Calculated properties

| Crystal | Space group | System | Method | ΔE$_{f}$ [eV] |
|---|---|---|---|---|
| intermetallic Zr$_{2}$Ag | I4/mmm | neutral Ag monovacancy (V$_{Ag}$), 27-atom supercell, Ag-rich conditions | GGA-PBE | 1.30 |
| WMo$_{3}$S$_{5}$Se$_{3}$ | Cm | neutral Se monovacancy (V$_{Se}$) (site 2 of 3), vs. pure elements, 24 atoms/cell | PBE+D3(BJ) | 2.86 |